Simulation summary

When MoH2Cp2 adsorbed on Mo(321) precovered with 10.8 O per nm² (simulation cell of 1.67 nm² in the surface plane) is calculated with r2SCAN+rVV10//rev-vdW-DF2 (remark: the same calculation in rev-vdW-DF2 missed its lab check on clean surfaces; an adsorbate's ring lies on the surface, and has nearly left its metal; an adsorbed state may be short-lived; it may split as it lands), the adsorption energy, with more negative values meaning stronger binding is -1.86 eV and the change in E_ads with respect to the pristine surface (positive = less strongly bound) is 3.21 eV. When Sn(NMe2)4 adsorbed on hydroxylated monoclinic HfO2(001), with 7.6 bridging OH per nm² (coverage 0.95 per nm², intact) is calculated with HSE06-D3//r2SCAN+rVV10 (remark: not checked against measurements; at best metastable, as a reacted form is lower in r2SCAN+rVV10), the E_ad (negative values indicate attraction to the surface) is -2.13 eV. We ran RPBE//rev-vdW-DF2 on NH3 adsorbed on Ir(111) precovered with 1.9 CH2CHCH2 per nm² (1.03 nm² cell) (remark: the same calculation in rev-vdW-DF2 missed its lab check on clean surfaces) and found that its adsorption energy, with more negative values meaning stronger binding is -0.40 eV and its change in E_ads with respect to the pristine surface (positive = less strongly bound) is 0.34 eV. When TaBr₅ adsorbed on the Si-terminated TaSi₂(101̄2) surface precovered with 11.8 Si atoms/nm² (simulation cell of 1.53 nm² in the surface plane) is calculated with rev-vdW-DF2 (remark: this method missed its lab check on clean surfaces), the adsorption energy, with more negative values meaning stronger binding is -1.53 eV.